DFT results

free-standing (112) slab of tetragonal (P42/nmc) Hf0.5Zr0.5O2 with 8 cation layers, 3 HCl adsorbed on each side of the slab per 37 Å² cell, Hf and Zr on alternating planes, indexed to a 3.6 × 3.6 × 5.2 Å bulk cell / LDA on r²SCAN+rVV10 geometries (remark: not checked against measurements; it may have no barrier to the lower form; sensitive to the arrangement of H; only metastable) / magnitude of the difference between its faces' vacuum levels: 0.14 eV